DFT results

Within SOGGA, BeSiP2 [#122] (remark: doubtful: it includes the strain energy of another functional's geometry) is found to have a formation energy of -0.3 eV/atom. Al2Li2S3Se [#5] was studied in DFT-PBEsol, where its formation energy equals -1.2 eV/atom. Within PET-OMat-S (machine-learned potential), HfAu5 [P-62m] is found to have a formation energy of -0.3 eV/atom. Within DFT (r2SCAN), Cd3HgS3Te [R3m] is found to have a formation energy of -0.6 eV/atom.